Calculations on YCu2Si (Pmmn) with DFT (r2SCAN) yield a crystal density of 6.02 g/cm³, an energy above the convex hull of competing phases of 20 meV atom⁻¹, a crystal binding energy relative to isolated atoms of 4.68 eV/atom and a DOS(EF) of 0.34 per eV per atom.